First-principles data

DFT-PBE run on InB3P4 [P-43m] finished: mixing enthalpy with respect to F4̄3m InP and F4̄3m BP = 434.6 meV atom⁻¹
DFT-PBEsol run on tetragonal InBP₂ [P4̄m2] (remark: doubtful: the cell and its end members may not have kept one structure) finished: mixing enthalpy with respect to F4̄3m InP and F4̄3m BP = 370.9 meV atom⁻¹